* hexagonal Al2PtHf6 (P-62m), r2SCAN structure: LAK ballistic conductance per unit area across the (0001) plane 0.899 ×10¹⁵ S/m², ballistic conductance per unit area across the (10-10) plane 0.204 ×10¹⁵ S/m², ballistic conductance per unit area across the (11-20) plane 0.205 ×10¹⁵ S/m², ballistic conductance per unit area across the (10-11) plane 0.813 ×10¹⁵ S/m²
* β-ditantalum nitride, r2SCAN structure: r2SCAN with spin–orbit coupling ballistic conductance per unit area across the (0001) plane 0.625 ×10¹⁵ S/m², ballistic conductance per unit area across the (10-10) plane 0.351 ×10¹⁵ S/m², ballistic conductance per unit area across the (11-20) plane 0.363 ×10¹⁵ S/m², ballistic conductance per unit area across the (10-11) plane 0.487 ×10¹⁵ S/m²